Calculated properties

We ran BLYP on I substituting for Te (site 2 of 3) in Cd2ZnTe3 [Cc] (1 in 18) (remark: doubtful: it includes the strain energy of another functional's geometry) and found that its substitution energy is 0.57 eV.

We ran HSE06 on TaCoSi [F-43m] and found that its theoretical widest gap near the Fermi level is 1.848 eV and its theoretical gap between filled and empty levels is 1.848 eV.